Q: What does PBEsol give for the band of the Si-O stretch of O bonded to Si and Y (the lower in wavenumber of 2 such; one mode per cell) at the reacting site after the step Y-O-H* + HfCl4 → Y-O-HfCl3* + HCl (earlier: YCp3 binds at O-H and loses Cp as CpH, then H2O replaces the grafted group's Cp with OH, releasing CpH (twice)) on hydroxylated (101) face of α-cristobalite SiO2 with 4.9 OH nm⁻² present as single silanols (1.6 nm² per periodic cell) (remark: another conformer than in r2SCAN+rVV10; one OH had gained or lost an atom beforehand, which the equation doesn't show; the product may have lower forms)?
A: The d_avg of the bonds involved in the stretching mode is 1.596 Å.